α-cristobalite SiO2(101) surface with 4.9 single silanol groups per nm², band of the O-H stretch of weakly hydrogen-bonded OH bonded to Si (the lower in wavenumber of 2 such; one mode per cell) at the reacting site before the step O-H* + Ir(EtCp)(cod) → O-Ir(cod)* + EtCpH (cod = 1,5-cyclooctadiene), in-plane cell area of 1.6 nm²; PBEsol (remark: not checked against measurements); IR band intensity per simulation cell (electric field along the surface normal) 15 km/mol